Computed values

Q: What does r2SCAN give for CuBe15S16 (I-42m)?
A: The mean atomic volume is 14.7 Å^3/atom.

Q: What does BEEF-vdW against the same mixture relaxed again give for TaO (Pm-3m) (compare: mixture)?
A: The E(compound) − E(competing-phase mixture) in BEEF-vdW is 26 meV/atom.